First-principles data

4H-SiC (space group P63mc), S on C's site next to Si on C's site, 4H polytype, charge 0, on the C site with 4 Si at 1.88 to 1.90 Å and the C site with 4 Si at 1.89 Å
functional: r²SCAN
remark: such values missed their lab check
initial-state C 1s core-level binding energy shift relative to the pristine crystal for an atom 4.5 Å from the defect center (higher value of 2 inequivalent site types at that distance): 0.24 eV
defect-induced change in the 1s binding energy of one carbon atom 4.7 Å from the center of the defect (initial-state model, relative to the perfect crystal): 0.01 eV